First-principles data

- cubic Ba3AlO [Pm-3m], keeping the Ca3AlO lattice: PBEsol+D3(BJ) N(E) within ~0.2 eV of E_F 0.796 states/eV per atom
- La6LuScO2 [Fm-3m], +0.5% biaxial strain in the (001) plane: GGA-PBEsol N(E) within ~0.2 eV of E_F 0.855 states/eV per atom, strain energy E_s 0.430 meV per atom, mean in-plane stress σ_∥ (positive = tensile) 0.525 GPa
- NbZn2 [I4/mmm]: r²SCAN+rVV10 N(E) within ~0.2 eV of E_F 0.280 states/eV per atom, Fermi velocity averaged over the Fermi surface 7.174 10⁵ m/s
- orthorhombic Ti2PtSi2 [Immm]: r²SCAN N(E) within ~0.2 eV of E_F 0.649 states/eV per atom, ħω_p (directional average) 3.840 eV, orientationally averaged ρλ figure of merit 12.71 10⁻¹⁶ Ω m²
- monoclinic Ag5In [C2/m]: HSE N(E) within ~0.2 eV of E_F 0.252 states/eV per atom
- rhombohedral Au3InSnBi [R3], sheared by +3.6% between the [11-20] and [1-100] axes: HISS+SOC N(E) within ~0.2 eV of E_F 0.299 states/eV per atom, strain energy E_s 0.824 meV per atom, shear stress 0.297 GPa
- trigonal SnGe3C2 [P3m1], +1.6% biaxial strain parallel to (0001), zero out-of-plane strain: r²SCAN+D3(BJ) N(E) within ~0.2 eV of E_F 0.110 states/eV per atom
- cubic HfTiMoPd [F-43m]: MS1 N(E) within ~0.2 eV of E_F 0.398 states/eV per atom, Fermi velocity averaged over the Fermi surface 3.900 10⁵ m/s
- Hf2CS [R-3m]: GGA-PBEsol N(E) within ~0.2 eV of E_F 0.323 states/eV per atom, Fermi velocity averaged over the Fermi surface 4.452 10⁵ m/s, G_VRH 106.1 GPa, VRH-averaged elastic modulus E 265.4 GPa, C11 323.1 GPa, C12 102.2 GPa
- orthorhombic Mo3RhAl4 [Cmmm], keeping the Ru3RhAl4 lattice: SCAN N(E) within ~0.2 eV of E_F 0.628 states/eV per atom
- cubic CaYCuGa [F-43m]: HSEsol N(E) within ~0.2 eV of E_F 0.443 states/eV per atom, Fermi velocity averaged over the Fermi surface 5.936 10⁵ m/s, G_VRH 32.75 GPa, VRH-averaged elastic modulus E 82.84 GPa, C11 83.43 GPa, C12 46.29 GPa
- RuIr4 [R-3m]: r²SCAN N(E) within ~0.2 eV of E_F 0.868 states/eV per atom
- ScIrGa [P-6m2]: GGA-PBEsol N(E) within ~0.2 eV of E_F 0.571 states/eV per atom, Fermi velocity averaged over the Fermi surface 4.728 10⁵ m/s, G_VRH 45.78 GPa, VRH-averaged elastic modulus E 125.0 GPa, C11 281.8 GPa, C12 191.4 GPa
- orthorhombic ZrTa2C [Cmmm]: vdW-DF-cx N(E) within ~0.2 eV of E_F 0.541 states/eV per atom, Fermi velocity averaged over the Fermi surface 3.698 10⁵ m/s
- VPt [Pm-3m]: GGA-PBEsol N(E) within ~0.2 eV of E_F 1.738 states/eV per atom, largest local spin magnetic moment μ_spin 1.587 μB
- orthorhombic Pt3PdSi2 [C222]: AM05 N(E) within ~0.2 eV of E_F 0.304 states/eV per atom
- costibite CoSbS [Pmn21]: r²SCAN N(E) within ~0.2 eV of E_F 0.069 states/eV per atom
- MoSi2-type Cr2Al, +0.8% equibiaxial strain in (110): MS2 N(E) within ~0.2 eV of E_F 0.699 states/eV per atom, Fermi velocity averaged over the Fermi surface 3.350 10⁵ m/s, strain energy E_s 1.919 meV per atom, mean in-plane stress σ_∥ (positive = tensile) 3.139 GPa
- orthorhombic MgLa2 [Cmcm], -1% equibiaxial strain in (001): r²SCAN N(E) within ~0.2 eV of E_F 1.091 states/eV per atom, strain energy E_s 1.042 meV per atom, mean in-plane stress σ_∥ (positive = tensile) -0.542 GPa
- orthorhombic LaAgPdAu [Pmmm], keeping the LaRhPdAu lattice: PBEsol+SOC N(E) within ~0.2 eV of E_F 0.698 states/eV per atom, Fermi velocity averaged over the Fermi surface 4.053 10⁵ m/s
- tetragonal HfTaCu [P4/mmm]: r²SCAN N(E) within ~0.2 eV of E_F 0.890 states/eV per atom, ħω_p (directional average) 4.139 eV, bare in-plane plasma frequency ω_p,ab 4.378 eV, c-axis unscreened plasma energy 3.615 eV, orientationally averaged ρλ figure of merit 10.35 10⁻¹⁶ Ω m², ab-plane ρ × λ 8.997 10⁻¹⁶ Ω m²
- tetragonal Ag2Cu5 [I4/mmm]: GGA-PBEsol N(E) within ~0.2 eV of E_F 0.296 states/eV per atom
- orthorhombic YScPdZn [Amm2]: r²SCAN+SOC N(E) within ~0.2 eV of E_F 0.825 states/eV per atom, Fermi velocity averaged over the Fermi surface 3.176 10⁵ m/s
- ZrPdCu [I4mm]: GGA-PBEsol N(E) within ~0.2 eV of E_F 0.500 states/eV per atom, Fermi velocity averaged over the Fermi surface 4.206 10⁵ m/s, G_VRH 53.24 GPa, VRH-averaged elastic modulus E 143.6 GPa, C11 185.9 GPa, C12 150.9 GPa